DFT results

With r2SCAN with spin–orbit coupling, we obtain for holes in ordered Hg₀.₅Zn₀.₅O (R3̄m) (remark: The undoped crystal's own electrons and holes change the coefficient by 10 μV/K or more up to 10¹⁸ per cm³ at 900 K, and the second set's often at heavier doping and lower temperature too. Those values hang on the gap, and on giving electrons and holes the same relaxation time. r2SCAN usually makes a gap too narrow. HSE06 gives these bands a gap of 2.28 eV) a Seebeck coefficient at 300 K (doping 1e+18 per cm³) of 737 μV/K, a Seebeck coefficient at 300 K (doping 1e+19 per cm³) of 539 μV/K, a Seebeck coefficient at 300 K (doping 1e+20 per cm³) of 343 μV/K and a Seebeck coefficient at 300 K (doping 1e+21 per cm³) of 162 μV/K.
Calculations on Ga4SnSb2Se (I-42m) with r2SCAN+rVV10 yield a highest phonon frequency of 240 cm-1, a highest longitudinal phonon frequency at gamma of 240 cm-1, a mean phonon frequency of 145 cm-1, a Debye temperature of the mean phonon frequency of 279 K, a widest phonon gap of 9 cm-1 and a zero point energy of 27.1 meV/atom.
Calculations on n-type carriers in ScInS₂ (R3m) with HSE06 with spin–orbit coupling yield a highest power factor over relaxation time (with a coefficient of at least 100 microvolt per K, 300 K) of 18 ×10¹⁰ W/(m K² s).
With r2SCAN meta-GGA, we obtain for HfZrTiPd₄As₄ (Pm) (at T = 600 K) (remark: metallic, and in good metals electrons carry most of the heat; the lattice part leaves out scattering by electrons, so may be too high) a lattice thermal conductivity within one 100 nm grain (a) of 0.95 W/(m K), a lattice thermal conductivity within one 100 nm grain (b) of 1.2 W/(m K) and a lattice thermal conductivity within one 100 nm grain (c) of 1.2 W/(m K).